{"compound": "diamond(111), with one H on each top C atom, after replacing 4.6 H per nm² by F", "system": "A = 0.88 nm² per surface cell", "method": "r²SCAN+rVV10", "remark": "this method missed its lab check on level shifts", "valence band maximum of the slab's upper half relative to vacuum [eV]": -5.11, "conduction band minimum of the slab's upper half relative to vacuum [eV]": -0.55}
{"compound": "surface obtained by adsorbing 10.9 HF per nm² on the bare (001) face of anatase TiO2", "system": "A = 1.28 nm² per surface cell", "method": "HSE06//r²SCAN+rVV10", "remark": "a rebuilt layer, which a real surface needn't reach; the starting surface has a lower form", "valence band maximum of the slab's upper half relative to vacuum [eV]": -9.40, "conduction band minimum of the slab's upper half relative to vacuum [eV]": -5.68}
{"compound": "hydroxylated tetragonal SrTiO3(001) (SrO termination, reconstructed) with Sr-Sr bridging OH and lattice OH, after replacing 5.0 OH per nm² with Cl", "system": "A = 1.21 nm² per surface cell", "method": "r²SCAN+rVV10", "remark": "a rebuilt layer, which a real surface needn't reach", "valence band maximum of the slab's upper half relative to vacuum [eV]": -6.57, "conduction band minimum of the slab's upper half relative to vacuum [eV]": -3.95}
{"compound": "GaN(0001) surface with 3/4 ML NH2 and 1/4 ML NH3 atop Ga, after substitution of Br for 1.0 NH2 per nm²", "system": "A = 1.05 nm² per surface cell", "method": "HSE06//r²SCAN+rVV10", "remark": "the polar slab has an unscreened field", "valence band maximum of the slab's upper half relative to vacuum [eV]": -6.18, "conduction band minimum of the slab's upper half relative to vacuum [eV]": -1.94}
{"compound": "hydroxylated monoclinic ZrO2(001) with a bridging OH coverage of 7.5 per nm², in which 1.9 OH per nm² have been replaced by Br", "system": "A = 1.07 nm² per surface cell", "method": "HSE06//r²SCAN+rVV10", "valence band maximum of the slab's upper half relative to vacuum [eV]": -7.62, "conduction band minimum of the slab's upper half relative to vacuum [eV]": -2.92}
{"compound": "hydroxylated α-Al2O3(1-102), with 4.1 terminal OH and 4.1 bridging OH per nm², after adsorbing 1.6 HCl per nm²", "system": "A = 1.22 nm² per surface cell", "method": "r²SCAN+rVV10", "remark": "the starting surface has a lower form", "valence band maximum of the slab's upper half relative to vacuum [eV]": -6.85, "conduction band minimum of the slab's upper half relative to vacuum [eV]": -1.44}
{"compound": "clean p(2×2)-reconstructed Si(100) surface with asymmetric (buckled) dimers after uptake of 3.4 N atoms/nm²", "system": "A = 1.18 nm² per surface cell", "method": "HSE06//r²SCAN+rVV10", "remark": "a rebuilt layer, which a real surface needn't reach; r2SCAN+rVV10 missed its lab check on level shifts", "valence band maximum of the slab's upper half relative to vacuum [eV]": -5.22, "conduction band minimum of the slab's upper half relative to vacuum [eV]": -4.20}
{"compound": "initially bare GaAs(110), after adsorbing 3.0 H per nm²", "system": "1.35 nm² cell", "method": "HSE06//r²SCAN+rVV10", "remark": "r2SCAN+rVV10 missed its lab check on level shifts", "valence band maximum of the slab's upper half relative to vacuum [eV]": -5.27, "conduction band minimum of the slab's upper half relative to vacuum [eV]": -3.74}